DFT results

Compound; System; Functional; Remark; ¹⁷O quadrupole coupling constant (C_Q) [MHz]
amorphous InGaZnO4 with a low mass density of 5.53 g cm⁻³; "O atom (bonded to 2 In and 1 Ga; 2.87 Å from the defect) at an O vacancy holding one H (charge -1; as H on metal; the missing O was bonded to 1 In and 2 Ga; nearest metals Ga at 1.6 Å, In at 2.1 Å, Ga at 2.5 Å, Zn at 3.4 Å and In at 3.5 Å)"; HSE06 on r2SCAN geometries; "such values missed their lab check; a learned potential made the glass; metals trap two of the electrons, and in HSE06 such forms are almost never as stable as charge +1; includes a lasting rearrangement of the glass"; 5.22